Simulation summary

gas-phase reaction Nb(NtBu)Et3 → Nb(NtBu)HEt2 + C2H4 | ωB97M(2)//PBE0-D3(BJ) (remark: not checked against measurements) | ΔH_298K for the reaction: 111.1 kJ mol⁻¹
gas-phase reaction AsBr3 + NH3 → AsBr2(NH2) + HBr | ωB97M(2)//PBE0-D3(BJ) (remark: not checked against measurements) | ΔH_298K for the reaction: 44.1 kJ mol⁻¹
the gas-phase reaction WCl5 + SiF(OH)(OSiH3)2 → W(OSiF(OSiH3)2)Cl4 + HCl, second reactant: a molecular model of a silanol beside a fluoride; surface modeled: silica | r²SCAN-D4//ωB97X-D3(BJ) (remark: not checked against measurements; strong spin-orbit coupling is left out) | 298 K reaction enthalpy: -36.0 kJ mol⁻¹
gas-phase reaction In(OiPr) → InH + Me2CO | ωB97M(2)//PBE0-D3(BJ) (remark: not checked against measurements) | ΔH_298K for the reaction: 153.6 kJ mol⁻¹
gas-phase silylation Nb((CH3)3CN)(N(CH3)2)3 + SiH4 → Nb((CH3)3CN)(N(CH3)2)2(SiH3) + HN(CH3)2 | ωB97M-V//ωB97X-D3(BJ) (remark: not checked against measurements) | 298 K reaction enthalpy: 71.6 kJ mol⁻¹ | reaction free energy ΔG at 100 °C and 1 bar: 49.6 kJ mol⁻¹ | reaction free energy ΔG at 200 °C and 1 bar: 43.8 kJ mol⁻¹ | reaction free energy ΔG at 300 °C and 1 bar: 38.0 kJ mol⁻¹ | reaction free energy ΔG at 400 °C and 1 bar: 32.3 kJ mol⁻¹
ligand-exchange pathway from RhCl(PF3)2 + AlH(CH3)2 to RhH(PF3)2 + Al(CH3)2Cl in the gas phase | PBE0-D3(BJ)//ωB97X-D3(BJ) (remark: not checked against measurements) | 298 K reaction enthalpy: -76.5 kJ mol⁻¹
gas-phase reaction Co(acac)(CO)2 + NH3 → Co(NH2)(CO)2 + Hacac, acac: acetylacetonato | PBE0-D3(BJ) (remark: not checked against measurements; a ground state's spin is unsure) | ΔH_298K for the reaction: 128.5 kJ mol⁻¹ | ΔS(298 K, 1 bar) for the reaction: 50 J/(mol K)
insertion ZrF4(g) + SiCl2(g) → Zr(SiCl2F)F3(g) | PW6B95-D3(BJ)//ωB97X-D3(BJ) (remark: the same calculation in ωB97M-V missed its lab check on transition metals' reaction enthalpies) | 298 K reaction enthalpy: -59.9 kJ mol⁻¹
gas-phase reaction HfCl4 + Si(OH)2(OSiH3)2 → Hf(OSi(OH)(OSiH3)2)Cl3 + HCl, second reactant: a molecular model of a geminal silanol; surface modeled: silica | r²SCAN-D4//ωB97X-D3(BJ) (remark: not checked against measurements; the new group bends back onto the metal, which a surface may not allow) | 298 K reaction enthalpy: -11.6 kJ mol⁻¹
the gas-phase oxidative addition Ir(MeCp) + HCl → IrH(MeCp)Cl | r²SCAN-D4//ωB97X-D3(BJ) (remark: the same calculation in ωB97M-V missed its lab check on transition metals' reaction enthalpies; strong spin-orbit coupling is left out) | 298 K reaction enthalpy: -355.0 kJ mol⁻¹
gas-phase reaction Ti(C5Me5)(OMe)3 → Ti(C5Me5)H(OMe)2 + HCHO | PBE0-D3(BJ) (remark: not checked against measurements) | ΔH_298K for the reaction: 220.7 kJ mol⁻¹ | ΔS(298 K, 1 bar) for the reaction: 159 J/(mol K)
gas-phase reaction Al(CH2CHCH2)(CH3)2 → AlH(CH3)2 + CH2CCH2 | ωB97M(2)//PBE0-D3(BJ) (remark: the same calculation in ωB97M-V missed its lab check) | ΔH_298K of reaction: 172.7 kJ mol⁻¹
gas-phase reaction Rh(EtCp)(C2H4)2 + NH3 → Rh(NH2)(C2H4)2 + EtCpH | r²SCAN-D4//PBE0-D3(BJ) (remark: not checked against measurements) | ΔH_298K for the reaction: 197.7 kJ mol⁻¹
gas-phase reaction WOBr4 → WOBr3 + Br | r²SCAN-D4//PBE0-D3(BJ) (remark: not checked against measurements) | ΔH_298K of reaction: 225.9 kJ mol⁻¹
the gas-phase abstraction MoO2I2 + H → MoO2I + HI | CCSD(T)//ωB97X-D3(BJ) (remark: the same calculation in ωB97M-V missed its lab check on transition metals' reaction enthalpies) | 298 K reaction enthalpy: -13.2 kJ mol⁻¹
gas-phase reaction Si(OiPr)4 → Si(OH)(OiPr)3 + propene | r²SCAN-D4//PBE0-D3(BJ) (remark: not checked against measurements) | ΔH_298K for the reaction: 68.1 kJ mol⁻¹